Calculated properties

With PBEsol, we obtain for the Sc_{i}⁰ defect in trigonal AcScTeO6 (P312, trigonal) (supercell size: 27 atoms, reference: pure elements) a defect formation enthalpy ΔH_f of -2.79 eV.
Calculations on a neutral Ni interstitial in Ni4Ag3In3 (P-3m1) (30-atom cell, from the pure elements) with r2SCAN yield a defect formation enthalpy ΔH_f of -0.20 eV.
With PET-MAD-S 1.6 (machine-learned potential), we obtain for a neutral C interstitial in Ba2Rh (P-3m1) (36-atom cell, Ba-rich) a defect formation enthalpy ΔH_f of 0.91 eV.
With HSE06, we obtain for the V_{Se}⁰ defect (site 3 of 3) in monoclinic Cd5HgS3Se3 (Cm, monoclinic) (supercell size: 36 atoms, reference: pure elements) a defect formation enthalpy ΔH_f of 3.10 eV.
With r²SCAN+SOC, we obtain for the v_{Ta}⁰ defect (next to 5 Ge, 8 Ta and 2 V) in orthorhombic Ta9VGe6 (Amm2, orthorhombic) (supercell size: 32 atoms, reference: pure elements) (remark: doubtful: it includes the strain energy of another functional's geometry) a defect formation enthalpy ΔH_f of 1.95 eV.
Calculations on the V_{B}⁰ defect in monoclinic Y3Ir7B2 (C2/m, monoclinic) (supercell size: 36 atoms, reference: pure elements) with r2SCAN yield a defect formation enthalpy ΔH_f of 1.60 eV.
With rVV10, we obtain for the Se_{V}⁰ defect in orthorhombic MoVSe4 (Pmma, orthorhombic) (supercell size: 24 atoms, reference: pure elements) a defect formation enthalpy ΔH_f of 3.94 eV.
Calculations on the V_{Se}⁰ defect (site 3 of 6) in beta-KP2SbSe6 (P2_1, monoclinic) (supercell size: 40 atoms, reference: pure elements) with MACE-MPA-0 (machine-learned potential) yield a defect formation enthalpy ΔH_f of 0.74 eV.
Calculations on the V_{Te}⁰ defect (site 2 of 5) in monoclinic CdZn4Te5 (Cm, monoclinic) (supercell size: 30 atoms, reference: pure elements) with HSE06 (remark: doubtful: it includes the strain energy of another functional's geometry) yield a defect formation enthalpy ΔH_f of 2.60 eV.
With PET-MAD-S 1.6 (machine-learned potential), we obtain for the V_{Ta}⁰ defect (8-fold site) in tetragonal Ta8Ir (I4/mmm, tetragonal) (supercell of 27 atoms, under tantalum-rich conditions) a defect formation enthalpy ΔH_f of 2.42 eV.
With PBEsol, we obtain for the V_{Mg}⁰ defect in tetragonal Ba3CaMg2 (P4/mmm, tetragonal) (supercell size: 24 atoms, reference: pure elements) a defect formation enthalpy ΔH_f of 0.71 eV.
With HSE06, we obtain for a neutral O vacancy in MnGa2O4 (I-4) (35-atom cell, from the pure elements) (remark: doubtful: it includes the strain energy of another functional's geometry) a defect formation enthalpy ΔH_f of 4.12 eV.
Calculations on the Zn_{Ca}⁰ defect (site 1 of 2) in orthorhombic Ca3ZnO4 (Pmn2_1, orthorhombic) (supercell size: 32 atoms, reference: pure elements) with HSE06 yield a defect formation enthalpy ΔH_f of 3.16 eV.
With PBEsol, we obtain for the V_{O}⁰ defect in cubic SrSc2O4 (strontium scandate) (Fd-3m, cubic) (supercell size: 56 atoms, reference: pure elements) a defect formation enthalpy ΔH_f of 6.24 eV.
With LDA, we obtain for the V_{Sc}⁰ defect (next to 2 As, 1 Se and 3 Te) in monoclinic Sc6As2Te3Se (C2/m, monoclinic) (supercell size: 36 atoms, reference: pure elements) (remark: doubtful: it includes the strain energy of another functional's geometry) a defect formation enthalpy ΔH_f of 2.11 eV.
With r²SCAN+D3(BJ)+SOC, we obtain for the V_{Sn}⁰ defect (site 3 of 4) in trigonal SiSn (P3m1, trigonal) (supercell of 32 atoms, under tin-rich conditions) (remark: doubtful: it includes the strain energy of another functional's geometry) a defect formation enthalpy ΔH_f of 2.36 eV.